DFT results

Calculations on NiPtCoFe (R3m, #160) with DFT (PBEsol) yield a lattice constant a of 2.603 Å, a lattice constant c of 24.77 Å, a density of 12.63 g/cm³, a mean distance to the nearest neighbour of 2.486 Å and a shortest distance between two atoms of 2.429 Å.

With r2SCAN+D3(BJ), we obtain for an As atom occupying a S lattice site (site 3 of 4) in WNbS2Se2 (Cm, #8) (1 of 8 replaced) a lattice constant a of 25.92 Å, a lattice constant b of 3.328 Å, a lattice constant c of 5.761 Å, a mean distance from the doped site to its 3 nearest neighbours of 2.542 Å and a change in volume per atom of 0.620 %.

With r2SCAN meta-GGA, we obtain for a Sn atom occupying a Hg lattice site in cubic mercuric telluride (F-43m, #216) (1 of 16 replaced) a lattice constant a of 6.612 Å, a mean distance from the doped site to its 4 nearest neighbours of 3.045 Å and a change in volume per atom of 1.794 %.

Calculations on tetragonal H6PNO4 with r2SCAN meta-GGA yield a lattice constant a of 7.343 Å and a lattice constant c of 7.618 Å. Experiment gives H6PNO4 (I-42d) a = 7.5 Å (paraelectric, KH2PO4 type, 298 K).